Simulation summary

- Cu6CaO8 (Fm-3m), V_O[0], 30-atom supercell, referenced to the pure elements: DFT-r2SCAN ΔEf 2.19 eV
- AlZn5Ag2 (I4/mmm), Li_Zn (next to 4 Ag, 2 Al and 6 Zn), site fraction 1/20: DFT-r2SCAN lattice parameter a 5.546 Å, c-axis lattice parameter 7.827 Å, average distance from the dopant site to its 12 nearest neighbors 2.773 Å, volume change per atom -0.469 %
- CoYBN (P4/nmm), Y_i[0], 32-atom host supercell: MVS electronic density of states near the Fermi level (within about 0.4 eV) 0.329 states/eV per atom
- Al2Ga2As3Sb (P3m1), Si_Al (site 2 of 2), site fraction 1/8: DFT-r2SCAN computed gap between the highest occupied and lowest unoccupied levels 0.000 eV
- GaAl2Zn3Ir6 (Cmmm): optB88-vdW (remark: doubtful: it includes the strain energy of another functional's geometry) formation energy -0.44 eV per atom
- Ga2In2CdZnSe4Te4 (C2): PET-OMat-S (machine-learned potential) shear modulus (VRH average) 15.75 GPa, Hill Young's modulus EH 39.65 GPa, maximum zone-centre phonon frequency ω_max of the modelled cell 228.7 cm⁻¹, energy of mixing ΔE_mix (reference states: CdInGaSe2Te2 and ZnInGaSe2Te2, both in space group C2) 2.780 meV atom⁻¹, polycrystalline Poisson's ratio ν (Hill average) 0.259, longitudinal wave velocity of the polycrystalline aggregate 3.055 km/s
- ordered Hf0.5Ti1.5Pd (P4mm), (110)-oriented surface, film thickness 6.6 Å: SevenNet-l3i5 (machine-learned potential) surface energy γ 1.33 J/m^2
- Cd2GeTe4 (I-42m): PET-MAD-S 1.6 (machine-learned potential) volume per atom 35.4 Å^3/atom
- NiMoNb2 (P4/mmm): DFT-PBEsol elastic Debye temperature θD 353.3 K
- InSc2S4 (I41/amd), V_In[0], 28-atom host supercell: HSE12s electronic density of states near the Fermi level (within about 0.4 eV) 0.131 states/eV per atom
- Al2SSe2 (Imm2), (010) surface, 11.3 Å film: DFT-HSE06 computed smallest direct gap 3.413 eV
- Mn4Co5Ga (P4/mmm), Si substituting for Ga, 1 in 4: N12 electronic density of states near the Fermi level (within about 0.4 eV) 0.820 states/eV per atom, spin polarisation near the Fermi level 65.62 %, total magnetic moment per cell 65.13 μB, largest atomic spin magnetic moment 2.826 μB